{"compound": "4H-CSi", "system": "defect pair of a C monovacancy and Si-site As, on the hexagonal C and hexagonal Si sites, net moment 0 μB at charge +1 and 1 μB at charge 0", "method": "DD-r2SCAN", "(1+/0) charge transition level above the VBM [eV]": 2.14, "(1+/0) charge transition level below the CBM [eV]": 1.36}
{"compound": "quartz (O₂Si)", "space_group": "P3₂21", "system": "Si-site vanadium, spin-polarized, total moment 1 μB at charge state 0 and 2 μB at charge state -1", "method": "HISS", "remark": "this method missed its lab check", "(0/1-) charge transition level above the VBM [eV]": 5.24, "(0/1-) charge transition level below the CBM [eV]": 3.73}
{"compound": "corundum (Al₂O₃)", "system": "Al-site Pd, spin-polarized, total moment 2 μB at charge state -1 and 1 μB at charge state -2", "method": "hybrid DFT (HSE06)", "(1-/2-) charge transition level above the VBM [eV]": 5.73, "(1-/2-) charge transition level below the CBM [eV]": 2.39}
{"compound": "HfO₂", "space_group": "Pca2₁", "system": "W interstitial defect", "method": "r2SCAN with HSE06 band edges", "remark": "a lower state may be missing; spin-orbit coupling matters here, and is left out; less sure for a partly filled d or f shell; a charge may not be stable; the host's gap may be too narrow", "(3+/2+) charge transition level above the VBM [eV]": 2.80, "(3+/2+) charge transition level below the CBM [eV]": 3.28}
{"compound": "α-BeO", "system": "O monovacancy, lowest-energy configuration for each charge state", "method": "DFT (r2SCAN)", "remark": "not checked against measurements", "(2+/1+) charge transition level above the VBM [eV]": 3.09, "rate of change with pressure of E_T − E_V for the (+2/+1) level [meV/GPa]": -24, "pressure coefficient of E_C − ε(+2/+1) [meV/GPa]": 74}
{"compound": "zinc blende AlSb", "system": "Sb-site H", "method": "G0W0 from r2SCAN + r2SCAN+rVV10 relaxation energies", "remark": "spin-orbit coupling matters here, and is left out; a charge may not be stable; not converged with the cell's size; not checked against measurements", "(0/1-) charge transition level above the VBM [eV]": 1.09, "(1-/2-) charge transition level above the VBM [eV]": 1.05}
{"compound": "HfSiO4", "space_group": "I41/amd", "system": "As on O's site", "method": "DD-RSH-CAM", "remark": "an unsure finite-size correction; this method missed its lab check", "(5+/3+) charge transition level above the VBM [eV]": 3.77, "(5+/3+) charge transition level below the CBM [eV]": 5.09}
{"compound": "Ti substituting for Hf in free-standing monolayer 1T-HfSe₂", "method": "r2SCAN+rVV10", "remark": "the carrier is lower when delocalised; such values missed their lab check", "(2+/0) charge transition level above the VBM [eV]": -0.80, "(2+/0) charge transition level below the CBM [eV]": 1.75, "defect level ε(+2/0) with respect to the vacuum level [eV]": -6.69}